1. intermediate in the aqueous cleavage of the Si-P bond of Si(OH)3-PH2 (a cluster model of phosphorus-doped silicon) by HF, 3 further explicit waters, etchant at 1 mol/L, associative path; at this point: adduct: ωB97M-V/SMD//B3LYP-D4 Si-P Wiberg bond order (bond to the leaving group) 0.86, intrinsic atomic orbital charge on the central Si 1.66 e, intrinsic atomic orbital charge on the leaving P -0.24 e, Si-F Wiberg bond order (new bond) 0.46
2. the fourth transition state in the aqueous oxidation of the Si-P bond of SiH2(OH)-PH2 (a cluster model of phosphorus-doped silicon) by H2SO5, 3 further explicit waters, etchant at 1 mol/L, its parts already together, multistep oxidation; at this point: Si-P breaks: ωB97M-V/SMD//B3LYP-D4 Si-P Wiberg bond order (bond to the leaving group) 0.29, intrinsic atomic orbital charge on the central Si 1.27 e, intrinsic atomic orbital charge on the leaving P 0.66 e